Crystal & Symmetry & Case & Method & Remark & Result \\
\hline
decomposition of chemisorbed or physisorbed CH$_3$C to surface-bound CH$_2$C and H on Si/Ti-terminated Ti$_5$Si$_3$(0001) & - & - & harmonic transition-state theory on RPBE//rev-vdW-DF2 & the program warned about an electronic state; an adsorbed atom has sunk below the surface; the barrier may be too low, as DFT didn't follow the whole path & log10 of the reverse rate constant in s⁻¹ at 300 °C, per site at unit coverages 3.7 \\
diamond (C) & - & substitutional Al dopant complexed with a C interstitial, charge -2, Cs symmetry, local vibrational mode: the 2nd highest of 5 found about its light atoms & RPBE at r2SCAN's lattice & the defect has a further local mode, which wasn't calculated & harm. freq. 1598 1/cm \\
amorphous Ga2O3 & - & O atom (bonded to 3 Ga; 2.09 Å from the defect) at an O vacancy (charge 0; the missing O was bonded to 4 Ga; nearest metals Ga at 2.0 Å, Ga at 2.1 Å, Ga at 2.3 Å, Ga at 2.3 Å and Ga at 3.1 Å) & LAK on r2SCAN geometries & such values missed their lab check; a learned potential made the glass & ¹⁷O quadrupole coupling C_Q (eQV_zz/h) 4.89 MHz \\
NbBr$_5$* dissociation to NbBr$_4$* + Br* on the (10$\bar{1}$2) face of Si-terminated NbSi$_2$ carrying 6.5 CH$_3$ per nm² & - & slab cell with a surface area of 1.53 nm² & RPBE//rev-vdW-DF2 & the barrier may be far too high, as the path may not begin at the reactant's lowest pose; the surface itself rearranges; the layer rearranges into a higher form than its reference, and a lower one may exist; may include a further rebuilding of the surface; any barrier to entering the layer is left out; only an estimate, as no saddle converged & E$_{TS}$ relative to the gas-phase reactant 3.02 eV \\
ZB AlN containing 25% magnesium and 25% tin (cation basis) & - & zero stress, one Al$_{24}$Mg$_{12}$Sn$_{12}$N$_{48}$ special quasirandom structure (SQS) & PBEsol & not checked against measurements & energy referenced to the wurtzite polymorph 25.8 meV per formula unit \\
fluorinated wz-ZnO(10$\bar{1}$0), 11.9 F nm⁻² & - & ligand transfer F* + Zn(C2H5)2 → C2H5* + ZnF(C2H5), which hands C2H5 to a top Zn atom (originally bonded to 4 F and 1 O), 1.34 nm² slab cell & RPBE//r2SCAN+rVV10 & r2SCAN+rVV10 missed its lab check on barriers; other bonds change too; the saddle may be that of another motion; the surface is metastable, as it has a lower form & energy of the transition state relative to the isolated reactants 0.85 eV; activation energy of the reverse reaction, measured from the adsorbed products 0.07 eV \\
near-interfacial V_O defect with one Cl atom added, a-HfO$_2$ on a-SiO$_2$ & - & z = 2.7 Å into amorphous HfO$_2$, with z = 0 at interface 1 & r2SCAN & one site in one model; one charge is only metastable; the glass itself may hold the carrier; the same calculation in HSE06 missed its lab check & (+2/+1) charge transition level above the VBM of amorphous HfO$_2$ -0.11 eV \\
cyclo[C(CHCH$_3$)CHCHCHCH]* → cyclo[C(CHCH$_2$)CHCHCHCH]* + H* on the Al-terminated (10$\bar{1}$1) surface of Ni$_2$Al$_3$ & - & - & harmonic transition-state theory on optB88-vdW//rev-vdW-DF2 & the same calculation in rev-vdW-DF2 missed its lab check on barriers & log10 of the forward rate coefficient in s⁻¹ at 200 °C 1.4; log10 of the forward rate coefficient in s⁻¹ at 300 °C 3.4; log10 of the forward rate coefficient in s⁻¹ at 400 °C 4.9; log10 of the reverse rate constant in s⁻¹ at 300 °C, per site at unit coverages 1.0; log10 of the fraction of gas-phase collisions with the surface that lead to reaction at 300 °C 0.0 \\
beta-Si$_3$N$_4$ & - & C substituting for Si, overall spin moment 0 μB when the defect charge is -2, 1 μB when it is -3 & HSE06 & one charge is never the lowest (negative U); one vibration describes it poorly; such barriers missed their lab check, and real ones can be far lower & ΔE$_b$ for electron capture, q = -2 (classical, from potential energy curves along the configuration coordinate) 1.04 eV \\
amorphous In-Ga-Zn oxide (In:Ga:Zn = 2:3:1) & - & Zn atom (bonded to 5 O; 3.63 Å from the defect) at interstitial H (charge +1; as a hydroxyl; nearest metals Ga at 2.6 Å, Zn at 2.6 Å, In at 2.7 Å, In at 2.7 Å and In at 2.7 Å) & r2SCAN & such values missed their lab check; a learned potential made the glass; the structure isn't a minimum in HSE06; includes a lasting rearrangement of the glass & ⁶⁷Zn quadrupolar coupling constant C_Q -37.5 MHz; η (EFG) 0.37 \\
the product complex of the gas-phase ligand exchange HfH3Cl + SiH4 → HfH4 + SiH3Cl & - & singlet & ωB97X-D3(BJ) & - & order of the additional hydrogen-silicon bond between the two reacting species from Mayer analysis 0.44; q$_{Hirshfeld}$ (first reactant fragment) -0.02 e \\
clean Au(111) & - & reaction H2 → H* + H* (dissociative adsorption), in-plane supercell area 1.16 nm² & transition-state theory on RPBE//r2SCAN+rVV10 & r2SCAN+rVV10 missed its lab check on barriers & log10(rate/s⁻¹) per free site from the gas at 1 Torr, 100 °C -11.3; log10(rate/s⁻¹) per free site from the gas at 1 Torr, 200 °C -8.0; log10(rate/s⁻¹) per free site from the gas at 1 Torr, 300 °C -5.8; log10(rate/s⁻¹) per free site from the gas at 1 Torr, 400 °C -4.3 \\
Ag & Fm$\bar{3}$m & Ag-site Cu impurity at the edge dislocation (b = 1/2⟨110⟩), slip vector 1/2⟨110⟩ on (111), line sense along ⟨112⟩, one defect per 9.9 Å of dislocation length & PBEsol & the same calculation in r2SCAN missed its lab check & dislocation binding energy E$_b$ (E$_b$ > 0 means attraction) 0.16 eV \\
reaction AlH(CH3)2* → Al(CH3)2* + H* on Al-terminated γ-TiAl(110) precovered with 8.8 Cl per nm² & - & slab cell with a surface area of 1.37 nm² & harmonic transition-state theory on RPBE//rev-vdW-DF2 & the layer has a lower arrangement that the search missed; the surface itself rearranges; counts from the reactant's rearranged layer; the top may be too high, as its layer is in a higher form than the reactant's; the search may have missed a lower arrangement of the layer; may include a further rebuilding of the surface; the layer is metastable; any barrier to entering the layer is left out & log10 of the reactive sticking coefficient at 300 °C, neglecting site blocking by the layer -5.1 \\
Pb(SO$_4$)$_2$(H$_2$O)$_4$²⁻ (aq) & - & octahedral, singlet, ligand bound by 2 sulfuryl O; ligand, in any protonation state: sulfate & B3LYP-D4/C-PCM with 12 explicit outer waters & - & mean bond length from Pb to the ligand's sulfuryl O 2.506 Å; mean bond length ⟨Pb–O$_w$⟩ 2.716 Å; number of solute–outer water hydrogen bonds with the solute as donor 4; number of H-bonds accepted from outer-shell waters 12 \\
amorphous 1:3:6 indium-gallium-zinc oxide & - & H atom (of a hydroxyl; nearest O at 0.976 and 1.76 Å; its O has Zn at 1.95 Å (which has 3 O), Zn at 2.00 Å (4 O), Zn at 2.22 Å (5 O)) at interstitial H (charge -1; as a hydroxyl; nearest metals Zn at 2.4 Å, Ga at 2.4 Å, Zn at 2.5 Å, Zn at 2.6 Å and Ga at 2.6 Å) & LAK on r2SCAN geometries & such values missed their lab check, which had only other elements; a learned potential made the glass; metals trap two of the electrons, and in HSE06 such forms are almost never as stable as charge +1; includes a lasting rearrangement of the glass & electric quadrupole coupling constant C_Q of the ²H nucleus 0.251 MHz; η (EFG) 0.02 \\
Si(111) with each topmost Si atom capped by a single OH group & - & band of the symmetric Mo-O stretch of O bonded to Mo (one mode per cell) at the reacting site after the step O-H* + MoO2Cl2 → O-MoO2Cl* + HCl, 1.2 nm² per periodic cell & PBEsol & an idealized termination; the product may have lower forms & harm. freq. 964 1/cm \\
GaN (wurtzite), In content 16.7% of cation sites & - & (0001)-oriented film at -1% epitaxial strain, biaxial, one Ga$_{40}$In$_8$N$_{48}$ special quasirandom structure, uniform switching through the hexagonal layered (h-BN-type) phase & r2SCAN & not checked against measurements & ΔE$_{sw}$ (switching barrier) 585.9 meV per formula unit; total energy change on polarization reversal with the dopant configuration frozen 0.2 meV per formula unit; half the switched polarization along c 132.2 μC cm⁻² \\
NiCl$_2$* + H* → NiCl* + HCl* step on Ni/Si-terminated NiSi(010) in the b < a < c axis setting & - & - & harmonic transition-state theory on rev-vdW-DF2 & this method missed its lab check on barriers; the surface itself rearranges & log10 of the forward rate constant in site⁻¹ s⁻¹ at 200 °C and unit coverages 0.9; log10 of the forward rate constant in site⁻¹ s⁻¹ at 300 °C and unit coverages 3.1; log10 of the forward rate constant in site⁻¹ s⁻¹ at 400 °C and unit coverages 4.7; log10 of the reverse rate constant in s⁻¹ at 300 °C, per site at unit coverages 10.7 \\
amorphous In-Zn-O with In:Zn = 5:1 & - & O atom (neighbours In at 2.10 Å (which has 5 O), In at 2.17 Å (6 O), In at 2.24 Å (6 O), In at 2.26 Å (6 O)), undefected host, quenched structure no. 4 & LAK ΔSCF on r2SCAN geometries & not checked against measurements; a learned potential made the glass & ΔBE(O 1s) relative to the O mean in the defect-free film 0.00 eV \\
aqueous [ReO3(C2H4NO2)(H2O)] & - & distorted octahedral, singlet, ligand bound by 1 amine N and 1 carboxyl O; ligand, in any protonation state: glycinate & B3LYP-D4/C-PCM with no outer waters & - & maximum harmonic vibrational wavenumber 3808 1/cm \\
diffusion of chlorine along the Σ5 (210)[001] symmetrical tilt grain boundary in body-centered cubic molybdenum & - & - & PBEsol & the same calculation in r2SCAN missed its lab check; may depend on the cell's width & substitutional chlorine–molybdenum vacancy pair energy relative to the most stable chlorine state there 0.95 eV \\
low-cristobalite SiO$_2$(101) carrying 4.9 single silanol (≡Si–OH) sites per nm² & - & etch step (*NH)SiF(CH3)2 + H2O(g) → *NH2 + SiF(CH3)2(OH)(g) (H2O breaking the last Si-N back bond), A$_{cell}$ = 1.63 nm² & transition-state theory on HSE06-D3(BJ)//r2SCAN+rVV10 with a ωB97M-V cluster correction & r2SCAN+rVV10 missed its lab check on barriers & log10(r/s⁻¹) for barrier crossing per vacant site from the gas at 1 Torr and 25 °C -10.1; log10(r/s⁻¹) for barrier crossing per vacant site from the gas at 1 Torr and 250 °C -4.8; log10(r/s⁻¹) for barrier crossing per vacant site from the gas at 1 Torr and 600 °C -1.8; decadic logarithm of the barrier-crossing rate constant in s⁻¹ from the adsorbed state at 25 °C -6.9; decadic logarithm of the barrier-crossing rate constant in s⁻¹ from the adsorbed state at 250 °C 1.6; decadic logarithm of the barrier-crossing rate constant in s⁻¹ from the adsorbed state at 600 °C 6.1 \\
bare θ-TaN(0001), ending in Ta & - & surface Ta atom (bonded to 3 N, and to O of the adsorbate; level with the adsorbate-free surface's top heavy atom; one of 6 alike) beside reacted RuO4 (split into Ru (on Ta) and 4 × O (on Ta)), adsorbate coverage of 1.12 per nm² & r2SCAN ΔSCF on r2SCAN+rVV10 geometries & its lab check passed, but had no case like this; the surface is metastable, as it has a lower form; its calibration, in a metal, may not carry over; other products may be lower & Ta 4f7/2 BE (vs. E$_F$, one-point calibration to experiment) 23.08 eV \\